DFT results

ordered Ga₀.₆₂₅Al₀.₃₇₅As₀.₂₅Sb₀.₇₅ (space group #6), neutral Ga-on-Sb antisite (site 6 of 6), 32-atom cell, from the pure elements by HSE (remark: doubtful) => defect formation enthalpy ΔH_f 1.7 eV
Ti₃GeO₈ (space group #115), neutral vacant O site (site 2 of 4), 48-atom cell, from the pure elements by MACE-MPA-0 (machine-learned potential) => defect formation enthalpy ΔH_f 4.4 eV
hexagonal gallium monotelluride (space group #194), Te-site Cu, 1 in 16 by rVV10 => density of states within about 0.4 eV of the Fermi energy 0.129 states/eV per atom
Cs2GeF2BrCl3 (space group Fmm2) by r²SCAN => calculated bandgap energy 3.1 eV